Simulation summary

formula  case  functional  remark  result
(N, F) co-doped SrHfO3 perovskite (1 N and 1 F on O sites per 8 f.u.)  lowest arrangement found, stress-free, space group P1, pseudocubic axes a ≤ b ≤ c, single domain at 0 K and fixed strain  LDA  the same calculation in r2SCAN+rVV10 missed its lab check  mean static permittivity 26.8; static permittivity along a 27.4; static permittivity along b 26.0; static permittivity along c 27.0
perovskite BaTiO3  (001) film at +1% biaxial strain, space group Amm2, pseudocubic axes a ≤ b, single domain at 0 K and fixed strain  r2SCAN+rVV10 with PBEsol's Born charges and ε∞  this method missed its lab check; a very soft mode makes the permittivity uncertain normal to the film; functionals disagree over twofold along one direction; the cell is polar, so this may be a frozen ferroelectric's response  mean static permittivity 482; static permittivity normal to the film 1380; static permittivity along a 32.5; static permittivity along b 32.5; static permittivity along c 1380
polar Pca2₁ Hf0.5Zr0.5O2 containing Gd on 6.25% of cation sites together with compensating O-site vacancies on 1.56% of O sites  (001) film at -2% biaxial strain, one quasi-random Hf15Zr15Gd2O63 cell  PBEsol  not checked against measurements  mean static permittivity (at fixed strain) 23.0; static permittivity normal to the film (at fixed strain) 25.4; mean optical permittivity 5.27; static permittivity along the long axis a (at fixed strain) 19.8; static permittivity along b (at fixed strain) 23.9; static permittivity along the polar axis c (at fixed strain) 25.4
anatase TiO2 supercell of 16 formula units with 1 Ti replaced by La and 1 H added interstitially  lowest arrangement found, stress-free, space group Pm, the ideal anatase cell's axes a ≤ b, single domain at 0 K and fixed strain  LDA  the same calculation in r2SCAN+rVV10 missed its lab check  mean static permittivity 38.6; static permittivity along a 43.1; static permittivity along b 46.7; static permittivity along c 26.1
Dy-doped monoclinic Hf0.5Zr0.5O2 (P21/c) with Dy on 12.5% of cation sites and charge-compensating vacancies on 3.12% of O sites  stress-free, one quasi-random Hf14Zr14Dy4O62 cell  r2SCAN+rVV10  -  mean static permittivity (at fixed strain) 18.2; lowest principal static permittivity (at fixed strain) 15.6; middle principal static permittivity (at fixed strain) 18.7; highest principal static permittivity (at fixed strain) 20.3
Ruddlesden-Popper Sr3Ti2O7  (001) film at +3% biaxial strain, space group Cmc21, the ideal Ruddlesden-Popper cell's axes a ≤ b, single domain at 0 K and fixed strain  LDA  the same calculation in r2SCAN+rVV10 missed its lab check; the cell is polar, so this may be a frozen ferroelectric's response  mean static permittivity 47.2; static permittivity normal to the film 20.9; static permittivity along a 60.3; static permittivity along b 60.3; static permittivity along c 20.9
SrTiO3 (perovskite, 4 f.u. cell, 1 La in place of Sr, 1 Al in place of Ti)  lowest arrangement found, (001) film at -1% biaxial strain, space group P2, pseudocubic axes a ≤ b, single domain at 0 K and fixed strain  PBEsol  the same calculation in r2SCAN+rVV10 missed its lab check; for one orientation of the dopants; omits the quantum motion that keeps real SrTiO3 non-polar  mean static permittivity 124; static permittivity normal to the film 74.5; static permittivity along a 84.8; static permittivity along b 213; static permittivity along c 74.5
Zn-doped monoclinic ZrO2 (P21/c) with Zn on 3.12% of cation sites and charge-compensating vacancies on 1.56% of O sites  stress-free, one quasi-random Zr31ZnO63 cell  HSE06  -  mean static permittivity (at fixed strain) 19.2; lowest principal static permittivity (at fixed strain) 16.4; middle principal static permittivity (at fixed strain) 19.9; highest principal static permittivity (at fixed strain) 21.2
tetragonal polymorph of Hf0.5Zr0.5O2 (P42/nmc)  clamped to the polar phase's (011) plane at +1% biaxial strain, in its own lowest orientation, one quasi-random Hf16Zr16O64 cell  r2SCAN  the same calculation in r2SCAN+rVV10 missed its lab check; linear only in small fields; functionals disagree widely  mean static permittivity (at fixed strain) 57.9; static permittivity normal to the film (at fixed strain, with its fourfold axis in the film's plane) 66.8; lowest principal static permittivity (at fixed strain) 17.6; middle principal static permittivity (at fixed strain) 66.8; highest principal static permittivity (at fixed strain) 89.4
Hf0.5Zr0.5O2 (Pca2₁) doped with Sn at 6.25% of the cation sublattice  (001) film at 0% biaxial strain, one quasi-random Hf15Zr15Sn2O64 cell  r2SCAN  not checked against measurements  mean static permittivity (at fixed strain) 23.7; static permittivity normal to the film (at fixed strain) 25.7; mean optical permittivity 4.85; static permittivity along the long axis a (at fixed strain) 20.0; static permittivity along b (at fixed strain) 25.5; static permittivity along the polar axis c (at fixed strain) 25.7
(Ca, Mo)-codoped t-ZrO2 (P42/nmc) with dopants on 3.12% and 3.12% of cation sites, respectively  stress-free, one quasi-random Zr30CaMoO64 cell  r2SCAN+rVV10  this method missed its lab check  mean static permittivity (at fixed strain) 41.1; lowest principal static permittivity (at fixed strain) 20.5; middle principal static permittivity (at fixed strain) 49.1; highest principal static permittivity (at fixed strain) 53.6
4-formula-unit SrTiO3 perovskite supercell with 1 Zr substituted for Ti  (110) film clamped to the lattice of SrRuO3, space group P1, pseudocubic axes a ≤ b, single domain at 0 K and fixed strain  r2SCAN+rVV10 with PBEsol's Born charges and ε∞  this method missed its lab check; a very soft mode makes the permittivity uncertain normal to the film; for one orientation of the dopants; the cell is polar, so this may be a frozen ferroelectric's response; omits the quantum motion that keeps real SrTiO3 non-polar  mean static permittivity 99.3; static permittivity normal to the film 135; static permittivity along a 102; static permittivity along b 118; static permittivity along c 77.7
Ba-doped, O-deficient tetragonal Hf0.5Zr0.5O2 (P42/nmc) with Ba on 3.12% of cation sites and compensating vacancies on 1.56% of O sites  clamped to the polar phase's (111) plane at +1% biaxial strain, in its own lowest orientation, one quasi-random Zr16Hf15BaO63 cell  PBEsol  the same calculation in r2SCAN+rVV10 missed its lab check; the tetragonal cell is distorted, and is tetragonal only on average  mean static permittivity (at fixed strain) 37.0; static permittivity normal to the film (at fixed strain, with its fourfold axis at about 55° to the film's normal) 36.7; lowest principal static permittivity (at fixed strain) 29.1; middle principal static permittivity (at fixed strain) 32.1; highest principal static permittivity (at fixed strain) 49.8
polar orthorhombic (Pca21) Hf0.5Zr0.5O2 with Ga on 6.25% of the cation sites and compensating vacancies on 1.56% of the O sites  (111) film at +2% biaxial strain, one quasi-random Hf15Zr15Ga2O63 cell  r2SCAN  not checked against measurements  mean static permittivity (at fixed strain) 31.6; static permittivity normal to the film (at fixed strain) 34.6; mean optical permittivity 4.78; static permittivity along the long axis a (at fixed strain) 21.0; static permittivity along b (at fixed strain) 31.7; static permittivity along the polar axis c (at fixed strain) 42.2
polar Pca2₁ Hf0.5Zr0.5O2 containing Sr on 3.12% of cation sites together with compensating O-site vacancies on 1.56% of O sites  (001) film at -1% biaxial strain, one quasi-random Zr16Hf15SrO63 cell  PBEsol  not checked against measurements  mean static permittivity (at fixed strain) 23.5; static permittivity normal to the film (at fixed strain) 25.1; mean optical permittivity 5.27; static permittivity along the long axis a (at fixed strain) 20.7; static permittivity along b (at fixed strain) 24.8; static permittivity along the polar axis c (at fixed strain) 25.1
La-doped, O-deficient tetragonal HfO2 (P42/nmc) with La on 6.25% of cation sites and compensating vacancies on 1.56% of O sites  clamped to the polar phase's (111) plane at +2% biaxial strain, in its own lowest orientation, one quasi-random Hf30La2O63 cell  PBEsol  the same calculation in r2SCAN+rVV10 missed its lab check; the tetragonal cell is distorted, and is tetragonal only on average  mean static permittivity (at fixed strain) 30.0; static permittivity normal to the film (at fixed strain, with its fourfold axis at about 55° to the film's normal) 24.9; lowest principal static permittivity (at fixed strain) 22.7; middle principal static permittivity (at fixed strain) 28.8; highest principal static permittivity (at fixed strain) 38.5
monoclinic (P21/c) Hf0.5Zr0.5O2 with Sc on 12.5% of the cation sites and Ta on 12.5% of the cation sites  stress-free, one quasi-random Hf12Zr12Sc4Ta4O64 cell  PBEsol  -  mean static permittivity (at fixed strain) 20.2; lowest principal static permittivity (at fixed strain) 16.4; middle principal static permittivity (at fixed strain) 21.0; highest principal static permittivity (at fixed strain) 23.1
rock-salt MgO  (001) film clamped to the lattice of VN, space group I4/mmm, pseudocubic axes a ≤ b, single domain at 0 K and fixed strain  LDA  not checked against measurements; r2SCAN+rVV10 misses the rise in permittivity seen in real (Be,Mg)O films  mean static permittivity 9.17; static permittivity normal to the film 13.0; static permittivity along a 7.23; static permittivity along b 7.23; static permittivity along c 13.0
Sn-substituted anatase TiO2 (4 Sn on Ti sites per 8 formula units)  one quasi-random cell, stress-free, space group P2221, the ideal anatase cell's axes a ≤ b, single domain at 0 K and fixed strain  LDA  the same calculation in r2SCAN+rVV10 missed its lab check  mean static permittivity 35.0; static permittivity along a 45.6; static permittivity along b 45.6; static permittivity along c 13.9
orthorhombic Pca2_1 ZrO2 with Ga and Sc on 3.12% and 3.12% of the cation sites and compensating V_O on 1.56% of the O sites  stress-free, one quasi-random Zr30GaScO63 cell  LDA  -  mean static permittivity (at fixed strain) 25.6; static permittivity along the long axis a (at fixed strain) 21.5; static permittivity along b (at fixed strain) 26.3; static permittivity along the polar axis c (at fixed strain) 29.0
12.5 cat.% Al-doped tetragonal (P42/nmc) HfO2 with charge-compensating vacancies on 3.12% of the oxygen sites and the dopants filling consecutive cation planes perpendicular to the c axis of the polar phase  stress-free, Hf28Al4O62 cell  r2SCAN+rVV10  this method missed its lab check; the tetragonal cell is distorted, and is tetragonal only on average  mean static permittivity (at fixed strain) 25.2; lowest principal static permittivity (at fixed strain) 16.6; middle principal static permittivity (at fixed strain) 26.8; highest principal static permittivity (at fixed strain) 32.3
tetragonal (P42/nmc) ZrO2 with Gd on 6.25% of the cation sites and compensating vacancies on 1.56% of the O sites  clamped to the polar phase's (001) plane at -3% biaxial strain, in its own lowest orientation, one quasi-random Zr30Gd2O63 cell  PBEsol  the same calculation in r2SCAN+rVV10 missed its lab check  mean static permittivity (at fixed strain) 36.0; static permittivity normal to the film (at fixed strain, with its fourfold axis along the film's normal) 22.1; lowest principal static permittivity (at fixed strain) 22.1; middle principal static permittivity (at fixed strain) 42.2; highest principal static permittivity (at fixed strain) 43.8
monoclinic (P21/c) ZrO2 with Mg on 9.38% of the cation sites and compensating vacancies on 4.69% of the O sites  stress-free, one quasi-random Zr29Mg3O61 cell  r2SCAN  -  mean static permittivity (at fixed strain) 18.8; lowest principal static permittivity (at fixed strain) 16.5; middle principal static permittivity (at fixed strain) 19.2; highest principal static permittivity (at fixed strain) 20.7
Ti-doped tetragonal Hf0.5Zr0.5O2 (P42/nmc) with 6.25% of the cation sites substituted  clamped to the polar phase's (111) plane at -2% biaxial strain, in its own lowest orientation, one quasi-random Hf15Zr15Ti2O64 cell  r2SCAN  the same calculation in r2SCAN+rVV10 missed its lab check; the tetragonal cell is distorted, and is tetragonal only on average  mean static permittivity (at fixed strain) 26.2; static permittivity normal to the film (at fixed strain, with its fourfold axis at about 55° to the film's normal) 22.4; lowest principal static permittivity (at fixed strain) 18.0; middle principal static permittivity (at fixed strain) 24.8; highest principal static permittivity (at fixed strain) 35.7
Lu-doped, O-deficient tetragonal ZrO2 (P42/nmc) with Lu on 6.25% of cation sites and compensating vacancies on 1.56% of O sites  clamped to the polar phase's (111) plane at +2% biaxial strain, in its own lowest orientation, one quasi-random Zr30Lu2O63 cell  LDA  the same calculation in r2SCAN+rVV10 missed its lab check  mean static permittivity (at fixed strain) 43.2; static permittivity normal to the film (at fixed strain, with its fourfold axis at about 55° to the film's normal) 27.2; lowest principal static permittivity (at fixed strain) 20.9; middle principal static permittivity (at fixed strain) 34.6; highest principal static permittivity (at fixed strain) 74.1
Ba-doped, O-deficient tetragonal HfO2 (P42/nmc) with Ba on 3.12% of cation sites and compensating vacancies on 1.56% of O sites  clamped to the polar phase's (001) plane at +2% biaxial strain, in its own lowest orientation, one quasi-random Hf31BaO63 cell  LDA  the same calculation in r2SCAN+rVV10 missed its lab check; the tetragonal cell is distorted, and is tetragonal only on average  mean static permittivity (at fixed strain) 33.8; static permittivity normal to the film (at fixed strain, with its fourfold axis in the film's plane) 33.7; lowest principal static permittivity (at fixed strain) 24.4; middle principal static permittivity (at fixed strain) 29.8; highest principal static permittivity (at fixed strain) 47.1
4-formula-unit SrTiO3 perovskite supercell with 3 Ba substituted for Sr  lowest arrangement found, stress-free, space group Pm, pseudocubic axes a ≤ b ≤ c, single domain at 0 K and fixed strain  PBEsol  the same calculation in r2SCAN+rVV10 missed its lab check; a lower form of the perovskite cell exists; functionals disagree over twofold along one direction; the cell is polar, so this may be a frozen ferroelectric's response; omits the quantum motion that keeps real SrTiO3 non-polar  mean static permittivity 78.4; static permittivity along a 88.5; static permittivity along b 73.4; static permittivity along c 73.4
monoclinic Hf0.25Zr0.75O2, space group P21/c  stress-free, one quasi-random Zr24Hf8O64 cell  r2SCAN  -  mean static permittivity (at fixed strain) 19.5; lowest principal static permittivity (at fixed strain) 16.1; middle principal static permittivity (at fixed strain) 20.2; highest principal static permittivity (at fixed strain) 22.1
perovskite BaTiO3  (001) film clamped to the lattice of SrMoO3, space group Cm, pseudocubic axes a ≤ b, single domain at 0 K and fixed strain  PBEsol  the same calculation in r2SCAN+rVV10 missed its lab check; the cell is polar, so this may be a frozen ferroelectric's response  mean static permittivity 104; static permittivity normal to the film 32.2; static permittivity along a 140; static permittivity along b 140; static permittivity along c 32.2
m-HfO2 (space group P21/c) with substitutional Al at 6.25% of cation sites and F at 3.12% of anion sites  stress-free, one quasi-random Hf30Al2O62F2 cell  HSE06  -  mean static permittivity (at fixed strain) 17.0; lowest principal static permittivity (at fixed strain) 14.3; middle principal static permittivity (at fixed strain) 17.7; highest principal static permittivity (at fixed strain) 19.0
Cr-doped monoclinic HfO2 (P21/c) with Cr on 6.25% of cation sites and charge-compensating vacancies on 1.56% of O sites  stress-free, one quasi-random Hf30Cr2O63 cell  LDA  -  mean static permittivity (at fixed strain) 17.4; lowest principal static permittivity (at fixed strain) 14.6; middle principal static permittivity (at fixed strain) 17.9; highest principal static permittivity (at fixed strain) 19.7
Lu-doped, O-deficient tetragonal Hf0.5Zr0.5O2 (P42/nmc) with Lu on 6.25% of cation sites and compensating vacancies on 1.56% of O sites  clamped to the polar phase's (111) plane at -2% biaxial strain, in its own lowest orientation, one quasi-random Hf15Zr15Lu2O63 cell  PBEsol  the same calculation in r2SCAN+rVV10 missed its lab check; the tetragonal cell is distorted, and is tetragonal only on average  mean static permittivity (at fixed strain) 34.5; static permittivity normal to the film (at fixed strain, with its fourfold axis at about 55° to the film's normal) 37.5; lowest principal static permittivity (at fixed strain) 20.9; middle principal static permittivity (at fixed strain) 38.0; highest principal static permittivity (at fixed strain) 44.6